Simulation summary

When the reaction [C8H17O3P]H* + MoO2Cl2 → [C8H17O3P]MoOCl2(OH)* at a full inhibitor layer of octylphosphonic acid (bound by OctPO3H2 → PC8H18O3* + ½ H2; 5.0 per nm²) on bare TiN(100) surface (simulation cell cross-section 1.78 nm²) is calculated with r2SCAN+rVV10, the reacting H-O distance at the transition state (shorter of two) is 1.11 Å, the reacting H-O distance at the transition state (longer of two) is 1.39 Å and the reacting Mo-O distance at the transition state is 2.17 Å.